Task: estimate the ωB97M-V//ωB97X-D3(BJ) result for the gas-phase fragmentation of SiFBr3⁺ to F⁺ and neutral SiBr3 (remark: not checked against measurements).
Answer: ΔE of dissociation at 0 K 13.28 eV